Computed values

compound & space group & case & theory & calculated E$_{g}$^dir [eV] \\
\hline
ordered Ga$_{0.75}$Al$_{0.25}$P$_{0.5}$As$_{0.5}$ & Pmm2 & at 0.5 GPa & DD-r²SCANH & 2.260 \\
GaTaSCl$_{4}$ & C2 & - & optB88-vdW & 2.316 \\